hydroxylated (101) face of α-cristobalite SiO₂ with 4.9 OH nm⁻² present as single silanols, band of the rock of CH3 bonded to Si (mixed with the antisymmetric Si-C stretch of CH3 bonded to Si; the 3rd highest in wavenumber of 3 such; 2 modes per cell) at the reacting site before the step O-SiMe3* + MoO2Cl2 → O-MoO2Cl* + SiMe3Cl (earlier: SiMe3(NMe2) binds at O-H and loses NMe2 as HNMe2), computational cell 1.6 nm² in area by DFT-PBEsol (remark: not checked against measurements; less sure, as it couples to atoms that were held; rough, from few k-points) -> absolute IR intensity A per cell (E ∥ surface, both directions summed) 33 km/mol